compound, space group, system, functional, remark, ¹⁷O hyperfine coupling (A_xx + A_yy + A_zz)/3 [MHz], ¹⁷O dipolar hyperfine coupling T (A∥ = a_iso + 2T) [MHz], oxygen-17 quadrupole coupling constant (QCC) [MHz], site spin magnetisation (Voronoi-cell integration) [electrons]
α-quartz SiO2, "P3221, no. 154", "nearest-neighbor C_Si–S_O pair, charge -1, spin 1/2, about C1 symmetry, nucleus: O with 1 C at 1.36 Å and 1 Si at 1.63 Å, 1.36 Å from the atom with the most spin", PBEsol on HSE06 geometries, "a lower, rearranged state exists", -8.19, -17.3, -8.68, 0.097